Q: What does r²SCAN+D3(BJ) give for rhombohedral titanium nitride bromide (TiNBr) in R-3m (-3% uniaxial deformation along [11-20], cell otherwise fixed)?
A: The mean NN distance is 2.226 Å, the shortest Ti–neighbor distance in the first coordination shell is 1.980 Å and the distance from titanium to the furthest atom in its first coordination sphere is 2.026 Å.

Q: What does r²SCAN+D3(BJ) give for BiAs3S2Te4 in R3m (on the lattice of BiSb3S2Te4)?
A: The mean NN distance is 2.842 Å and the mean distance between the As site and its first-shell neighbors is 2.905 Å.

Q: What does r²SCAN give for Ca2Ag3 in Immm (on the lattice of Ca2Pd3)?
A: The mean NN distance is 2.749 Å and the mean distance between the Ag site and its first-shell neighbors is 2.872 Å.

Q: What does r²SCAN give for rhombohedral ordered CdPbSe<sub>0.5</sub>Te<sub>1.5</sub> in R3m (at the lattice parameters of Cd<sub>2</sub>Hg<sub>2</sub>SeTe<sub>3</sub>)?
A: The mean NN distance is 2.759 Å and the Pb-site bond length averaged over the 4 nearest neighbours is 2.915 Å.

Task: estimate the HSE result for pyrite-type tin dioxide (+2.25% shear, axes [110] and [001]).
Answer: mean NN distance 2.068 Å, shortest Sn–neighbor distance in the first coordination shell 2.059 Å and distance from tin to the furthest atom in its first coordination sphere 2.096 Å

Q: What does r²SCAN give for hexagonal Mn<sub>3</sub>Ge (-2.25% uniaxial deformation along [0001], cell otherwise fixed)?
A: The mean NN distance is 2.646 Å, the shortest Mn–neighbor distance in the first coordination shell is 2.646 Å and the distance from manganese to the furthest atom in its first coordination sphere is 2.764 Å.

Q: What does r²SCAN give for hexagonal Mo<sub>2</sub>CuC in P6<sub>3</sub>/mmc (at the lattice parameters of Nb<sub>2</sub>CuC)?
A: The mean NN distance is 2.300 Å and the Mo-site bond length averaged over the 3 nearest neighbours is 2.125 Å.

Q: What does r²SCAN give for GeSi6C in P3m1 (on the lattice of SnSi6C)?
A: The mean NN distance is 2.261 Å and the mean distance between the Ge site and its first-shell neighbors is 2.066 Å.

Task: estimate the GGA-PBEsol result for Ba3Sr5Pb16 in Pm (on the lattice of Ba3Sr5Sn16).
Answer: mean NN distance 3.211 Å

Q: What does r²SCAN give for ScInN2 in R-3m (+2.4% biaxial strain in the (0001) plane, other dimensions held)?
A: The mean NN distance is 2.315 Å, the shortest Sc–neighbor distance in the first coordination shell is 2.298 Å and the distance from scandium to the furthest atom in its first coordination sphere is 2.298 Å.

Task: estimate the HSE result for orthorhombic MgLu<sub>2</sub>O<sub>4</sub> in Cmce (at the lattice parameters of MgLa<sub>2</sub>O<sub>4</sub>).
Answer: mean NN distance 2.107 Å and Lu-site bond length averaged over the 8 nearest neighbours 2.650 Å

Task: estimate the r²SCAN result for trigonal Zr<sub>2</sub>S in P-3m1 (remark: doubtful: two programs disagree under PBEsol).
Answer: mean NN distance 2.587 Å, cell length c 5.661 Å and Zr-site bond length averaged over the 3 nearest neighbours 2.587 Å